Simulation summary

With r2SCAN+rVV10, we obtain for a short-circuited capacitor of tetragonal P4mm PbZr0.5Ti0.5O3(001) with TiC(001) electrodes (16 cation planes thick, ending in (Zr,Ti)O2 below and PbO above, ordered alloy, rock-salt TiC strained to fit the film, abrupt single-domain model, polarized away from the top interface, planes counted from the interface that the polarization points away from) (remark: not checked against measurements; the electrode is strained by up to 7.7%) a density of states at the Fermi level in cation plane 1 of 0.0045 per eV per cation, a density of states at the Fermi level in cation plane 2 of 0.00048 per eV per cation, a density of states at the Fermi level in cation plane 3 of 0.00014 per eV per cation, a density of states at the Fermi level in cation plane 4 of 1.4e-05 per eV per cation, a density of states at the Fermi level in cation plane 5 of 8e-06 per eV per cation and a density of states at the Fermi level in cation plane 6 of 3.8e-07 per eV per cation.
Calculations on an MFM capacitor at 0 V (ferroelectric: Pca21 Hf0.5Zr0.5O2 (111), both electrodes: Ir (111)) (6 cation planes thick, ordered alloy, fcc Ir strained to fit the film, abrupt single-domain model, polarization counted from cubic fluorite, polarized from bottom to top, with one O vacancy just under cation plane 6 from the bottom (by its place in the cubic fluorite), on a site that is fourfold in the bulk, one per 45 Å², neutral cell, planes counted from the interface that the polarization points away from) with r2SCAN+rVV10 (remark: not checked against measurements) yield a density of states at the Fermi level in cation plane 1 of 0.058 per eV per cation, a density of states at the Fermi level in cation plane 2 of 0.0036 per eV per cation, a density of states at the Fermi level in cation plane 3 of 0.00022 per eV per cation, a density of states at the Fermi level in cation plane 4 of 0.00024 per eV per cation, a density of states at the Fermi level in cation plane 5 of 0.0048 per eV per cation and a density of states at the Fermi level in cation plane 6 of 0.089 per eV per cation.